{"compound": "CdZn2STe2", "space_group": "C222", "system": "Te_Cd^{×}, supercell of 24 atoms", "method": "r2SCAN+D3(BJ)-ATM", "calculated energy gap between occupied and unoccupied states [eV]": 0.000}
{"compound": "Y5RuCu4", "system": "(110)-oriented slab, thickness ≈ 7 Å", "method": "optPBE-vdW", "D(E) averaged from about 0.2 eV below to about 0.2 eV above EF [states/eV per atom]": 0.846}
{"compound": "Sr2MgS3", "space_group": "P-3m1", "method": "r2SCAN", "calculated Eg [eV]": 2.9}
{"compound": "Rb2MgCdF6", "space_group": "Fm-3m", "system": "Zn_Cd, 1 of 4 replaced", "method": "r2SCAN", "ΔE_sub [eV]": -0.3}
{"compound": "Mo2Ru3Si3Ge2", "space_group": "P2/m", "system": "V_Ru^{×} (next to 2 Ge, 2 Mo, 4 Ru and 6 Si), supercell of 30 atoms", "method": "r2SCAN", "mean outward relaxation of the nearest neighbours around the defect [Å]": 0.018, "largest host-atom relaxation distance [Å]": 0.212}
{"compound": "Cr3W4CN6", "space_group": "P3m1", "method": "r2SCAN", "elastic tensor component C33 [GPa]": 830.0, "elastic tensor component C44 [GPa]": 142.1, "VRH Poisson's ratio": 0.270}
{"compound": "CdAl2SnO6", "space_group": "R3", "system": "V_Cd^{×}, 40-atom supercell, referenced to the pure elements", "method": "HSE06", "remark": "doubtful: it includes the strain energy of another functional's geometry", "E_f [eV]": 6.4}
{"compound": "Y2Zn3Ge", "space_group": "Fmmm", "system": "V_Ge^{×}, 36-atom supercell, referenced to the pure elements", "method": "r2SCAN", "E_f [eV]": 2.7}
{"compound": "Ca3MgO4", "space_group": "Pmmm", "method": "r2SCAN+D3(BJ)", "calculated maximum bandgap in the neighbourhood of the Fermi energy [eV]": 4.481, "calculated energy gap between occupied and unoccupied states [eV]": 4.481}
{"compound": "SnB2O3F2", "space_group": "P31m", "system": "2D sheet, number of layers: 1", "method": "r2SCAN+rVV10", "remark": "doubtful", "valence band maximum below the vacuum level [eV]": 10.6}
{"compound": "Na2ScSbSe2S2", "space_group": "P2/m", "method": "PBEsol", "volume per atom [A^3/atom]": 23}
{"compound": "CsCl-type ScCo", "method": "TASK", "net spin moment [μ_B/atom]": 0.1}
{"compound": "CsCrTe2", "space_group": "R3m", "system": "V_Te^{×} (site 1 of 2), supercell of 28 atoms", "method": "revTPSS", "total spin moment ms of the cell [μ_B]": 23, "largest atomic spin magnetic moment [μ_B]": 3.554}
{"compound": "Hf2Mo3Si4", "space_group": "P21/c", "method": "PBEsol", "volume per atom [A^3/atom]": 15}
{"compound": "Pd5Se2", "space_group": "C2/c", "method": "r2SCAN", "minimum interatomic distance [Å]": 2.463}
{"compound": "hcp Ni", "system": "Ir_Ni, 1 of 36 replaced", "method": "r2SCAN+rVV10", "D(E) averaged from about 0.4 eV below to about 0.4 eV above EF [states/eV per atom]": 1.379, "spin polarisation near the Fermi level [%]": -76.67, "largest atomic spin magnetic moment [μ_B]": 0.805}
{"compound": "MgTe", "space_group": "Imm2", "system": "(110) biaxial strain, ε∥ = +0.5%", "method": "LAK", "calculated maximum bandgap in the neighbourhood of the Fermi energy [eV]": 3.332, "calculated energy gap between occupied and unoccupied states [eV]": 3.332, "expt.": "unstrained MgTe (zincblende, F-43m): band gap 3.4 eV (direct, low temperature)"}
{"compound": "CaMg8Y3", "space_group": "P3m1", "system": "C_i^{×}, supercell of 36 atoms", "method": "r2SCAN+rVV10", "D(E) averaged from about 0.4 eV below to about 0.4 eV above EF [states/eV per atom]": 0.770}
{"compound": "AuSnSb", "space_group": "P213", "method": "PBEsol", "lowest ω_opt(Γ) (< 0 if imaginary) [cm^-1]": 45.27}
{"compound": "SrCdAsI", "space_group": "R-3m", "system": "sheet, 1 layer", "method": "optB88-vdW", "effective mass of electrons [m_e]": 0.08}
{"compound": "Sc2ZrN3(001) slab", "space_group": "Immm", "system": "19.1 Å thick", "method": "PBEsol", "surface formation energy [J m-2]": 2.8}
{"compound": "Cu2GeS2Se", "space_group": "Imm2", "method": "r2SCAN+rVV10", "D(E) averaged from about 0.4 eV below to about 0.4 eV above EF [states/eV per atom]": 0.078}
{"compound": "CuC4N2H4Cl2", "space_group": "C2/m", "system": "2D sheet, 3L", "method": "rVV10", "cleavage energy [J m-2]": 0.4}
{"compound": "LaY14Zr", "space_group": "P4/mmm", "system": "V_Y^{×} (site 2 of 5), supercell of 32 atoms", "method": "HSE06", "D(E) averaged from about 0.4 eV below to about 0.4 eV above EF [states/eV per atom]": 1.378}
{"compound": "RhPCl2", "space_group": "P3m1", "system": "sheet, 3 layers", "method": "HSE06+D3", "remark": "doubtful", "valence band maximum below the vacuum level [eV]": 7.8}
{"compound": "ThCr2Si2-type BaRu2As2", "space_group": "I4/mmm", "method": "LDA", "D(E) averaged from about 0.4 eV below to about 0.4 eV above EF [states/eV per atom]": 0.423}
{"compound": "NbW2S3Se3", "space_group": "P3m1", "system": "Sb_Nb, 1 of 4 replaced", "method": "HSE06+D3(BJ)", "ΔE_sub [eV]": 4.9}
{"compound": "PbCd2Se3", "space_group": "C2/c", "system": "F_i^{×}, 36-atom supercell, referenced to the pure elements", "method": "rev-vdW-DF2", "remark": "doubtful: it includes the strain energy of another functional's geometry", "E_f [eV]": -1.8}
{"compound": "In2Ga6P3As5", "space_group": "P1", "system": "As_Ga^{×} (site 4 of 6), 32-atom supercell, referenced to the pure elements", "method": "HSE06", "remark": "doubtful: it includes the strain energy of another functional's geometry", "E_f [eV]": 2.6}
{"compound": "Ti3VC2P2", "space_group": "P3m1", "system": "Nb_V, 1 of 4 replaced", "method": "BEEF-vdW", "D(E) averaged from about 0.4 eV below to about 0.4 eV above EF [states/eV per atom]": 0.463}
{"compound": "Sr2TaNO3", "space_group": "Cmcm", "method": "r2SCAN", "enthalpy of formation [eV atom⁻¹]": -2.8}
{"compound": "V13Cr3", "space_group": "Amm2", "system": "H_i^{×}, Cr-rich case, periodic cell with 32 atoms", "method": "TM", "remark": "doubtful: it includes the strain energy of another functional's geometry", "E_f [eV]": -0.4}